Simulation summary

HSE06 predicts that As substituting for P in Sn3PO4F3 [R3] (1 in 4) has a ΔE_sub of 4.0 eV.

PBEsol predicts that nickel on the cobalt site (Ni_Co) (site 1 of 2) in magnesium cobalt oxide MgCo3O6 [No. 12] (substituted fraction x = 1/9) has a ΔE_sub of 0.6 eV.

HSE06 predicts that antimony on the tellurium site (Sb_Te) in rubidium scandium telluride RbScTe2 [No. 166] (substituted fraction x = 1/14) (remark: doubtful) has a ΔE_sub of 2.4 eV.

PBEsol predicts that gallium on the germanium site (Ga_Ge) (site 4 of 4) in Gd2Ge2O7 (gadolinium digermanate) [No. 1] (substituted fraction x = 1/8) has a ΔE_sub of 1.8 eV.

PBEsol gives lead on the molybdenum site (Pb_Mo) in Ti-Nb-Mo compound TiNbMo2 [No. 123] (substituted fraction x = 1/16) (remark: doubtful) a ΔE_sub of 0.4 eV.

optPBE-vdW gives Au substituting for Ag (site 3 of 3) in Ag3Cu [P4/nmm] (1 in 24) (remark: doubtful: it includes the strain energy of another functional's geometry) a ΔE_sub of -0.3 eV.

r2SCAN gives silicon on the arsenic site (Si_As) in Tl2BiAsTe4 [No. 10] (substituted fraction x = 1/4) a ΔE_sub of 0.6 eV.

r2SCAN gives cadmium on the indium site (Cd_In) (site 2 of 7) in In7P6As [No. 160] (substituted fraction x = 1/21) a ΔE_sub of 1.1 eV.

HSE06 predicts that boron on the carbon site (B_C) in MgSc2CSb [No. 10] (substituted fraction x = 1/6) (remark: doubtful: it includes the strain energy of another functional's geometry) has a ΔE_sub of 0.6 eV.

PBEsol predicts that cadmium on the aluminum site (Cd_Al) (site 1 of 3) in Ru-Cu-Al compound RuCu4Al10 [No. 139] (substituted fraction x = 1/20) has a ΔE_sub of 0.7 eV.

r2SCAN gives Cr substituting for Pt in PtCu3 [Pm-3m] (1 in 8) a ΔE_sub of 1.2 eV.

PBEsol gives platinum on the cobalt site (Pt_Co) in strontium cobalt ruthenium germanide SrCoRuGe2 [No. 119] (substituted fraction x = 1/5) a ΔE_sub of -1.2 eV.

r2SCAN predicts that silver on the platinum site (Ag_Pt) (next to 12 Pt) in Ru-Pt compound Ru2Pt3 [No. 166] (substituted fraction x = 1/21) has a ΔE_sub of 0.2 eV.

PET-OMat-S (machine-learned potential) gives In substituting for Zn (4-fold site) in CaZn3Al [I4mm] (1 in 15) a ΔE_sub of 0.1 eV.

PBEsol predicts that fluorine on the oxygen site (F_O) in chromium tin oxide CrSnO2 [No. 166] (substituted fraction x = 1/14) has a ΔE_sub of 0.1 eV.

PBEsol predicts that Sn substituting for In (site 1 of 2) in YZnIn6 [P4/mmm] (1 in 24) has a ΔE_sub of -0.1 eV.

r2SCAN gives gallium on the silicon site (Ga_Si) (site 2 of 3) in SiO2 (silicon(IV) oxide) [No. 12] (substituted fraction x = 1/12) a ΔE_sub of 6.3 eV.

PBEsol gives iridium on the lutetium site (Ir_Lu) in C-type lutetium disilicate (substituted fraction x = 1/6) a ΔE_sub of 9.5 eV.

PBEsol gives hafnium on the yttrium site (Hf_Y) (site 3 of 3) in Mg-Y-Ag compound Mg4Y5Ag [No. 123] (substituted fraction x = 1/20) a ΔE_sub of 1.1 eV.

HSE06 predicts that tin on the bismuth site (Sn_Bi) in yttrium bismuth oxide YBiO3 [No. 15] (substituted fraction x = 1/8) has a ΔE_sub of 0.5 eV.

BEEF-vdW predicts that tantalum on the vanadium site (Ta_V) in vanadium molybdenum nitride VMoN2 [No. 187] (substituted fraction x = 1/9) (remark: doubtful: it includes the strain energy of another functional's geometry) has a ΔE_sub of 0.3 eV.

HSE06 predicts that Nb substituting for Cr in Ag2Cr2O7 [C2/m] (1 in 6) (remark: doubtful: it includes the strain energy of another functional's geometry) has a ΔE_sub of -2.2 eV.

r²SCAN+rVV10 predicts that molybdenum on the chromium site (Mo_Cr) (3-fold site) in chromium carbide Cr23C6 [No. 225] (substituted fraction x = 1/23) has a ΔE_sub of 0.6 eV.

HSE06 gives molybdenum on the tungsten site (Mo_W) in W-Zn-Al compound WZnAl2 [No. 119] (substituted fraction x = 1/9) a ΔE_sub of -0.8 eV.